Calculated properties

AgScSe2 [R3m] by r2SCAN → electron effective mass in the ab plane 0.63 mₑ, electron mass parallel to the c-axis 1.0 mₑ
Pd14AuAl [Amm2, no. 38] by r2SCAN → net spin moment 0.22 μB per atom
ScAsTe [Pnma, no. 62] by r2SCAN → tellurium 5s occupation number per atom 1.8, occupied Te 5s band centre relative to the VBM -11.58 eV, tellurium 5p occupation number per atom 4.5, occupied Te 5p band centre relative to the VBM -3.15 eV
Sr2MgGa2 [C2/m, no. 12] by r2SCAN → ρλ along the worst axis 39.8 ×10⁻¹⁶ Ω m²
Sr3(BO3)As [P63/mmc, no. 194] by r2SCAN → average electron effective mass 0.29 mₑ
Zr6CuZn5 [Immm, no. 71] by r2SCAN → nearest-neighbour Zr–Cu distance 2.85 Å, nearest-neighbour Zr–Zn distance 2.86 Å
Ba3MgRuIrO9 [P-3m1, no. 164] by r2SCAN shifted to the HSE06 gap → refractive index perpendicular to the c axis at 589 nm 1.34, refractive index n_c at 589 nm 2.22
Cu6AuGa2 [Immm, no. 71] by r2SCAN → Cu 3d contribution to N(E_F) in states per eV per Cu atom 0.099, Au 5d contribution to N(E_F) in states per eV per Au atom 0.087, Ga 4s contribution to N(E_F) in states per eV per Ga atom 0.097, Ga 4p contribution to N(E_F) in states per eV per Ga atom 0.49
Nb6PtCu [Pm-3, no. 200] by r2SCAN → R(450 nm) 67 %, R(550 nm) 63 %, R(633 nm) 65 %, R(650 nm) 66 %
Rb2MnHf2Se6 [C2/m, no. 12] by r2SCAN+rVV10 → Mn quadrupolar coupling constant C_Q (absolute value) 2.97 MHz, frequency of the uppermost Mn NQR line 0.886 MHz, V_zz(Hf) -1.94 ×10²¹ V/m², Hf-site field-gradient asymmetry parameter 0.27, Hf quadrupolar coupling constant C_Q (absolute value) 158 MHz, frequency of the uppermost Hf NQR line 33.6 MHz
Ti3IrS6 [R-3] by r2SCAN → real part ε_1 of the complex permittivity for 633 nm light 2.6, imaginary permittivity ε″ at 633 nm 13
Ca3Au3Si [C2/m] by r2SCAN → R(450 nm) 47 %, R(550 nm) 49 %, R(633 nm) 56 %, R(650 nm) 58 %